Simulation summary

According to r2SCAN+rVV10, TiCuTeO₅ (space group No. 2) has a volume of 11.8 Å³/atom.
According to DFT-r2SCAN, Ga3C (space group C2) has a volume of 16.8 Å³/atom.
According to r2SCAN+rVV10, Bi₂GeS₅ (space group No. 15) has a volume of 25.3 Å³/atom.
At the DFT-r2SCAN level, Cu₂PtCo₂ (space group No. 65) shows a volume of 12.1 Å³/atom.
According to r2SCAN+U, Na2Cu3O4 (space group C2/m) has a volume of 10.9 Å³/atom.
According to DFT-r2SCAN, YMg3N3 (space group R-3m) has a volume of 13.1 Å³/atom.
According to DFT-r2SCAN, ZrCuIn (space group F-43m) has a volume of 19.9 Å³/atom.
At the DFT-r2SCAN level, RhGaF₆ (space group No. 74) shows a volume of 16.5 Å³/atom.
At the r2SCAN+rVV10 level, BiRuO5 (space group P-1) shows a volume of 13.3 Å³/atom.
According to DFT-r2SCAN, Mn₂CaGeN₄ (space group No. 63) has a volume of 11.4 Å³/atom.
At the r2SCAN+rVV10 level, SnAu₂O₄ (space group No. 7) shows a volume of 13.7 Å³/atom.
According to DFT-r2SCAN, Ta2Ru3 (space group P-1) has a volume of 15.3 Å³/atom.
According to DFT-HSE06, OsBiO₄ (space group No. 14) has a volume of 13.1 Å³/atom.
According to DFT-r2SCAN, Mo₃BN₅ (space group No. 194) has a volume of 10.6 Å³/atom.
At the r2SCAN+rVV10 level, Au₃LaS₃ (space group No. 70) shows a volume of 24.3 Å³/atom.
According to r2SCAN+rVV10, MgAgLaSe₃ (space group No. 62) has a volume of 23.7 Å³/atom.
At the DFT-r2SCAN level, Cr₈NiCd₃S₁₆ (space group No. 186) shows a volume of 18.7 Å³/atom.
At the DFT-r2SCAN level, magnesium metaborate (space group No. 21) shows a volume of 7.7 Å³/atom.
According to DFT-r2SCAN, MnTi₄C₅ (space group No. 87) has a volume of 9.9 Å³/atom.
According to r2SCAN+rVV10, RuBiLaO₅ (space group No. 2) (spin polarisation off) has a volume of 13.6 Å³/atom.
According to DFT-r2SCAN, IrBa₃O₅ (space group No. 100) has a volume of 18.3 Å³/atom.
At the r2SCAN+rVV10 level, In₄As₂Se₃ (space group No. 5) shows a volume of 28.3 Å³/atom.
At the r2SCAN+rVV10 level, ZrCr₂MgTe₅ (space group No. 12) shows a volume of 26.5 Å³/atom.
At the DFT-r2SCAN level, CoFe₅P₃ (space group No. 38) shows a volume of 10.9 Å³/atom.